a mean-field microkinetic model on rev-vdW-DF2 (worse than guessing on published processes) predicts that Mo thermal ALD process MoCl5/O2/CH3OH on Mo(110) (doses: 10 Pa for 2 s then 100 Pa for 10 s then 100 Pa for 10 s, with 5 s purges) (remark: this model missed its lab check; saturation is unsure, as dense layers rebuild the surface; no growth of Mo, with solid MoO2 favoured; that may be false, as this functional puts deposition too far uphill) has a net Mo growth per cycle (100 °C) of 0.00 atoms/nm², a net Mo growth per cycle (200 °C) of 0.00 atoms/nm², a net Mo growth per cycle (300 °C) of 0.00 atoms/nm² and a net Mo growth per cycle (400 °C) of 0.00 atoms/nm².